Computed values

## Nb on Cu's site in amorphous Cu50Zr50, mean over sites
r²SCAN results
remark: a learned potential made the glass
Bader charge of Nb: -0.97 e
Bader volume of Nb: 22.9 Å³
magnetic moment of Nb: 0 μB
distance from Nb to its nearest atom: 2.60 Å